First-principles data

According to r2SCAN meta-GGA, TiMo7 [Im-3m] has a D(E) averaged from about 0.2 eV below to about 0.2 eV above E_F of 0.467 states/eV per atom.
According to r2SCAN meta-GGA, Zn4Se2STe [Pm] has an average volume per atom of 23.3 Å³/atom.
At the GGA-PBEsol level, Zn7Se4S2Te [Cm] (+5.4% shear strain between [001] and [010]) shows an E(ε) − E(0) of 8.104 meV/atom and a τ_shear of 2.174 GPa.
According to MACE-MPA-0 (machine-learned potential), lead vanadium oxide (PbV2O6) [C2/m] (remark: doubtful: it relaxed to a cell whose proportions differ from the given one's by over 8%) has an average volume per atom of 17.9 Å³/atom.
According to SOGGA11, the Zr-Mo-Al-Ga compound Zr4Mo4Al3Ga [Amm2] has an average volume per atom of 18.3 Å³/atom.
At the rVV10 level, TiAs2O6Br2 [P-3] shows an average volume per atom of 17.1 Å³/atom.
According to GGA-PBEsol, HfZrGe2O8 [I-4m2] (under biaxial strain of +1.5% in the (100) plane) (remark: without LO-TO splitting) has a highest-frequency Γ mode without LO–TO splitting of 865 cm⁻¹.
At the PET-MAD-S 1.6 (machine-learned potential) level, Ti3Ru4Ir [R-3m] shows a formation energy from the elements of -0.56 eV atom⁻¹.
According to GGA-PBEsol, zinc aluminum selenide (ZnAl2Se4) [I-42m] has a lowest ω_opt(Γ) (< 0 if imaginary) of 84.85 cm⁻¹.
According to HSE06 hybrid DFT, ZnGeO3 [Amm2] (+0.8% uniaxial strain along [010]) has a calculated bandgap energy of 3.36 eV.
According to r2SCAN meta-GGA, Sr2PbS3 [P-3m1] has a formation energy from the elements of -1.86 eV atom⁻¹.
At the PET-MAD-S 1.6 (machine-learned potential) level, Ba2RhTaO6 [Fm-3m] shows a polycrystalline P-wave velocity of 6.079 km/s, a speed of sound (shear waves, polycrystal) of 3.525 km/s and a Debye temperature (elastic) of 492.0 K.
At the GGA-PBEsol level, gallium aluminum nitride (GaAl2N3) [Immm] (under biaxial strain of +1.5% in the (010) plane) shows an E(ε) − E(0) of 4.717 meV/atom and a mean in-plane stress σ_∥ (positive = tensile) of 5.936 GPa.
According to HSE06 hybrid DFT, potassium strontium niobium oxide (KSrNb2O6) [P4/mmm] has a lowest ω_opt(Γ) (< 0 if imaginary) of 104.0 cm⁻¹.
At the PET-OMAD-S (machine-learned potential) level, Mg2AsN3 [Cmc2_1] (remark: without LO-TO splitting) shows a highest-frequency Γ mode without LO–TO splitting of 812 cm⁻¹.
At the r2SCAN meta-GGA level, indium gallium aluminum nitride (InGaAl2N4) [R3m] (-3.6% biaxial (0001) strain at constant perpendicular cell length) shows an E(ε) − E(0) of 47.56 meV/atom and a mean in-plane stress σ_∥ (positive = tensile) of -18.82 GPa.
According to TM, Na2GeBr2Cl2 [Cmmm] has a formation energy from the elements of -1.40 eV atom⁻¹.
At the PET-OMAD-S (machine-learned potential) level, yttrium scandium zirconium phosphide (Y2ScZrP4) [P2/m] shows a lowest ω_opt(Γ) (< 0 if imaginary) of 122.5 cm⁻¹.
According to GGA-PBEsol, W2Nb3C5 [P-6m2] has a calculated bandgap energy of 0.00 eV.
At the GGA-PBEsol level, zirconium titanium niobium germanide (ZrTi2NbGe2) [P4mm] (remark: without LO-TO splitting) shows a highest-frequency Γ mode without LO–TO splitting of 350 cm⁻¹.
At the GGA-PBEsol level, Ga4SiGe3P4 [Cm] shows a polycrystalline P-wave velocity of 5.881 km/s, a speed of sound (shear waves, polycrystal) of 3.481 km/s and a Debye temperature (elastic) of 417.5 K.
According to HSE06 hybrid DFT, the Rh-Cd-Hg compound Rh2CdHg3 [Cmmm] has a lowest ω_opt(Γ) (< 0 if imaginary) of 61.50 cm⁻¹.
According to r2SCAN meta-GGA, KRbLaYTe4 [P2/m] (under biaxial strain of +1.6% in the (001) plane) has a calculated minimum direct energy gap of 1.951 eV.
According to r2SCAN meta-GGA, Rb2KInIBr3 [Pm] has a formation energy from the elements of -1.69 eV atom⁻¹.
At the r2SCAN meta-GGA level, Mg2In2Br5Cl [I4/mmm] shows an average electron effective mass of 0.36 m_0.
According to PET-OMAD-S (machine-learned potential), copper zirconium telluride (Cu4ZrTe4) [I-42m] has an elastic constant C44 of 28.49 GPa, a Poisson's ratio (Voigt–Reuss–Hill average) of 0.303, a polycrystalline P-wave velocity of 3.781 km/s, a speed of sound (shear waves, polycrystal) of 2.009 km/s and a Debye temperature (elastic) of 231.3 K.
At the HSE06 hybrid DFT level, Nb5Cr [Cmmm] shows a lowest ω_opt(Γ) (< 0 if imaginary) of 120.9 cm⁻¹.
At the r2SCAN meta-GGA level, sodium aluminum telluride (NaAlTe2) [I-42d] shows a hole effective mass (harmonic mean over directions) of 0.518 m_0.
According to PET-MAD-S 1.6 (machine-learned potential), BeLiAgGeS4 [I-4] has an average volume per atom of 19.0 Å³/atom.
According to HSE06+D3, BSe [P-3m1] has a lowest ω_opt(Γ) (< 0 if imaginary) of 132.1 cm⁻¹.
According to r2SCAN meta-GGA, BeZn3S2Se2 [Cmm2] (under biaxial strain of -1% in the (001) plane) has an E(ε) − E(0) of 1.295 meV/atom and a mean in-plane stress σ_∥ (positive = tensile) of -1.068 GPa.
At the DFT-LDA level, WSTe [R3m] (P = 0.5 GPa) shows an average volume per atom of 20.0 Å³/atom.